DFT results

AuCuNi$_{4}$ (P$\bar{3}$m1, #164), m/n superlattice, m = 2, n = 2; SevenNet-l3i5 (machine-learned potential); volume 12.5 Å³ per atom
Al$_{2}$GaInSb$_{4}$ (P222, #16); hybrid DFT (HSE06); density of states within about 0.4 eV of the Fermi level 0.302 states/eV per atom
Cu$_{2}$AgI$_{4}$ (P$\bar{4}$2m, #111); DFT (r2SCAN); density of states within about 0.4 eV of the Fermi level 0.780 states/eV per atom
BiPd$_{2}$Rh$_{2}$La$_{2}$SbAs$_{2}$ (P4mm, #99), m/n superlattice, m = 1, n = 1; MACE-MPA-0 (machine-learned potential); shear modulus (Hill average) 30.11 GPa; Young's modulus (Hill average) 81.88 GPa; highest zone-centre vibration of the computed cell 208.3 cm⁻¹; Poisson's ratio (Hill average) 0.360; longitudinal speed of sound in a polycrystal 3.887 km/s; transverse speed of sound in a polycrystal 1.819 km/s
Ca4NiCo3 (Pmm2); MACE-MPA-0 (machine-learned potential); formation energy 0.09 eV per atom
In$_{2}$BiYO$_{6}$ (P$\bar{3}$m1, #164), m/n superlattice, m = 1, n = 1; mBJ; mean electron effective mass 0.57 electron masses
rock-salt CdTe (Fm$\bar{3}$m, #225); DFT (r2SCAN) (remark: doubtful: two programs disagree under PBEsol); extinction coefficient at 589 nm 0.761; extinction coefficient at 193 nm 1.355
In$_{2}$Se$_{2}$TeS (Cm, #8), m/n superlattice, m = 1, n = 1; DFT (r2SCAN); mean electron effective mass 0.49 electron masses